Simulation summary

Within r²SCAN+rVV10, RbBr (110) deposited on Sb₂Se₃ (100) is found to have a W_sep of 0.188 J/m2, a shortest interfacial contact distance of 3.26 Å and an interface dipole (ID) of -0.422 eV.

Pnma LaLuO3(100) on F-43m GaAs(110) was studied in r²SCAN+rVV10, where its W_sep equals 1.41 J/m2, its shortest interfacial contact distance equals 1.89 Å and its interface dipole (ID) equals -1.16 eV.

Within r²SCAN+rVV10, Bi₂TeO₆ (110) deposited on RuP₂ (010) is found to have a W_sep of 1.96 J/m2, a shortest interfacial contact distance of 1.51 Å and an interface dipole (ID) of -1.79 eV.

Sb₂Te (0001) deposited on Au (111) was studied in r²SCAN+rVV10, where its W_sep equals 1.08 J/m2, its shortest interfacial contact distance equals 2.67 Å and its contact potential across the interface equals -0.756 eV.

Within r²SCAN+rVV10, NiSi (111) deposited on Bi₂O₂Se (101) (remark: this method failed a lab check: work of separation) is found to have a W_sep of 1.36 J/m2.

Within r²SCAN+rVV10, Au (111) deposited on BaSe₃ (100) (remark: this method failed a lab check: work of separation) is found to have a W_sep of 0.817 J/m2.

Within r²SCAN+rVV10, TiGa₃ (101) deposited on ScPt (110) is found to have a W_sep of 2.71 J/m2, a shortest interfacial contact distance of 2.45 Å and a contact potential across the interface of 0.830 eV.

ThNi₂ (101̄0) deposited on V₂B₃ (111) was studied in r²SCAN+rVV10, where its W_sep equals 4.42 J/m2, its shortest interfacial contact distance equals 1.98 Å and its contact potential across the interface equals -0.391 eV.

PaIr₃ (111) deposited on PtCoO₂ (0001) was studied in r²SCAN+rVV10, where its W_sep equals 5.82 J/m2, its shortest interfacial contact distance equals 2.79 Å and its contact potential across the interface equals -0.857 eV.

P63/mmc Ta4AlC3(0001) on F-43m GaP(100), fit 2 was studied in r²SCAN+rVV10 (remark: this method failed a lab check: work of separation), where its W_sep equals 3.34 J/m2.

Na₂Te (110) deposited on BaSnO₃ (110) was studied in r²SCAN+rVV10, where its W_sep equals 1.07 J/m2, its shortest interfacial contact distance equals 2.16 Å and its interface dipole (ID) equals -0.466 eV.

TaBO₄ (100) deposited on tetragonal BaTiO₃ (110) was studied in r²SCAN+rVV10, where its W_sep equals 2.10 J/m2, its shortest interfacial contact distance equals 2.02 Å and its interface dipole (ID) equals 2.31 eV.

Within r²SCAN+rVV10, AlSb (110) deposited on Ca₃SnO (110) is found to have a W_sep of 0.952 J/m2, a shortest interfacial contact distance of 2.71 Å and an interface dipole (ID) of 2.34 eV.

HfSe₂ (0001) deposited on GaP (110), coincidence cell 3 was studied in r²SCAN+rVV10, where its W_sep equals 0.225 J/m2, its shortest interfacial contact distance equals 3.40 Å and its interface dipole (ID) equals 0.0195 eV.

Ni₃P (100) deposited on Cu₂HgSiTe₄ (001) was studied in r²SCAN+rVV10 (remark: this method failed a lab check: work of separation), where its W_sep equals 1.56 J/m2.

Within r²SCAN+rVV10, P63/mmc Mg(0001) on Fm-3m Mg2Sn(111) (remark: this method failed a lab check: work of separation) is found to have a W_sep of 0.749 J/m2.

CaO (100) deposited on Ca₂SnO₄ (101) was studied in r²SCAN+rVV10, where its W_sep equals 0.923 J/m2, its shortest interfacial contact distance equals 2.22 Å and its interface dipole (ID) equals -0.387 eV.

Ir₂Si (010) deposited on ferroelectric orthorhombic HfO₂ (100) was studied in r²SCAN+rVV10 (remark: this method failed a lab check: work of separation), where its W_sep equals 1.49 J/m2.

Ho₂O₃ (110) deposited on GaP (110) was studied in r²SCAN+rVV10, where its W_sep equals 1.62 J/m2, its shortest interfacial contact distance equals 1.90 Å and its interface dipole (ID) equals -2.62 eV.

Within r²SCAN+rVV10, R-3m Bi2Te3(0001) on I41/a SrWO4(001) is found to have a W_sep of 0.265 J/m2, a shortest interfacial contact distance of 3.17 Å and an interface dipole (ID) of -0.181 eV.

BaF₂ (110) deposited on GaSb (110) was studied in r²SCAN+rVV10, where its W_sep equals 0.531 J/m2, its shortest interfacial contact distance equals 1.99 Å and its interface dipole (ID) equals -2.72 eV.

LiZn (110) deposited on LiGa (110), coincidence cell 2 was studied in r²SCAN+rVV10, where its W_sep equals 2.02 J/m2, its shortest interfacial contact distance equals 2.61 Å and its contact potential across the interface equals -0.303 eV.

GeSe (100) deposited on SrMg₂N₂ (101̄1) was studied in r²SCAN+rVV10, where its W_sep equals 0.945 J/m2, its shortest interfacial contact distance equals 1.76 Å and its interface dipole (ID) equals 0.963 eV.

ScAs (100) deposited on BiFeO₃ (112̄0) was studied in r²SCAN+rVV10 (remark: this method failed a lab check: work of separation), where its W_sep equals 1.52 J/m2.